First-principles data

tetragonal La3FeSn (P4mm) by r2SCAN meta-GGA -> bulk modulus 50 GPa
tetragonal ZrPd9Al2 (P4/mmm) by r2SCAN meta-GGA -> bulk modulus 182 GPa